DFT results

orthorhombic BaCa₂Sn₄ (space group Immm, No. 71)
functional: AM05
E_f: -0.63 eV/atom

PtRhNi (space group P3m1)
functional: AM05
remark: doubtful: it includes the strain energy of another functional's geometry
E_f: 0.08 eV/atom

monoclinic Hg₄MgS₆Zn (space group Cm, No. 8)
functional: r²SCAN
E_f: -0.56 eV/atom

orthorhombic BaO₆PbSn₂ (space group Pmm2, No. 25)
functional: r²SCAN
E_f: -2.05 eV/atom

PdPt2Ni4 (space group C2/m)
functional: HSE06
remark: doubtful: it includes the strain energy of another functional's geometry
E_f: -0.20 eV/atom

Y4PbPTe2 (space group Imma)
functional: GGA-PBEsol
E_f: -1.22 eV/atom

monoclinic AlGaIn₂Te₄ (space group Cm, No. 8)
functional: GGA-PBEsol
E_f: -0.28 eV/atom

cubic CrCu₇ (space group Fm-3m, No. 225)
functional: MACE-MPA-0 (machine-learned potential)
E_f: 0.13 eV/atom

trigonal Al₃Cu₂Pt (space group P-3m1, No. 164)
functional: HSE06
remark: doubtful: it includes the strain energy of another functional's geometry
E_f: -0.58 eV/atom

hexagonal AgAsCa (space group P-6m2, No. 187)
functional: SCAN+rVV10
E_f: -0.78 eV/atom

tetragonal Bi₂CdPb₂ (space group I4/mmm, No. 139)
functional: vdW-DF3-opt1
remark: doubtful: it includes the strain energy of another functional's geometry
E_f: 0.20 eV/atom

monoclinic Hf₂Si₄Ta₃ (space group P2₁/c, No. 14)
functional: PET-OMat-S (machine-learned potential)
E_f: -0.75 eV/atom

trigonal Br₆CsMnSc (space group P312, No. 149)
functional: LDA
remark: doubtful: it includes the strain energy of another functional's geometry
E_f: -1.62 eV/atom

WV3O8 (space group Cmmm)
functional: LDA
remark: doubtful: it includes the strain energy of another functional's geometry
E_f: -2.73 eV/atom

tetragonal Li₂MgSiTe₄ (space group I-4, No. 82)
functional: PET-OMat-S (machine-learned potential)
E_f: -0.64 eV/atom

hexagonal Al₃BRu₆Y₂ (space group P-6m2, No. 187)
functional: r²SCAN
E_f: -0.35 eV/atom

tetragonal Ge₂Os₂Sc (space group I4/mmm, No. 139)
functional: HSE06
E_f: -0.32 eV/atom

triclinic AsBi₂In₅SnTe (space group P1, No. 1)
functional: MACE-MPA-0 (machine-learned potential)
E_f: -0.09 eV/atom

tetragonal CoIrSi (space group P4/nmm, No. 129)
functional: SevenNet-l3i5 (machine-learned potential)
E_f: -0.51 eV/atom

hexagonal F₆K₂Li (space group P-62m, No. 189)
functional: TPSS
remark: doubtful: it includes the strain energy of another functional's geometry
E_f: -1.56 eV/atom

Co4PtCu (space group P-6)
functional: r²SCAN
E_f: 0.00 eV/atom

orthorhombic ScSe₃Si (space group Cmc2₁, No. 36)
functional: rev-vdW-DF2
E_f: -0.91 eV/atom

V3C (space group Pnma)
functional: r²SCAN
E_f: -0.41 eV/atom

hexagonal InTiZn (space group P6₃/mmc, No. 194)
functional: r2SCAN+D3(BJ)-ATM
E_f: -0.18 eV/atom

orthorhombic CPbV₃ (space group Cmcm, No. 63)
functional: GGA-PBEsol
E_f: -0.17 eV/atom

InSbCl6 (space group C2/m)
functional: PET-MAD-S 1.6 (machine-learned potential)
E_f: -1.09 eV/atom

Y3Pt2Au3 (space group P-62m)
functional: TPSS
remark: doubtful: it includes the strain energy of another functional's geometry
E_f: -0.96 eV/atom

tetragonal AlHgZr₂ (space group P4/mmm, No. 123)
functional: LDA
remark: doubtful: it includes the strain energy of another functional's geometry
E_f: -0.49 eV/atom

rhombohedral KScTe₂ (space group R-3m, No. 166)
functional: HSE06
E_f: -1.46 eV/atom

trigonal MoS₂Te₂Zr (space group P3m1, No. 156)
functional: PET-OMat-S (machine-learned potential)
remark: doubtful: it includes the strain energy of another functional's geometry
E_f: -0.74 eV/atom

trigonal CoCuNaSeTe (space group P3m1, No. 156)
functional: GGA-PBEsol
E_f: -0.24 eV/atom

cubic AlBi₃O (space group Pm-3m, No. 221)
functional: MACE-MPA-0 (machine-learned potential)
E_f: -0.08 eV/atom